Computed values

Calculations on PSnTi2 (P63/mmc, hexagonal) with DFT-r2SCAN yield a reflectivity R(λ = 589 nm) of 49.10 %, a refractive index n (λ = 589 nm) of 3.203, an Im(ñ) at 589 nm of 2.740, a refractive index n (λ = 193 nm) of 1.252 and an Im(ñ) at 193 nm of 2.420.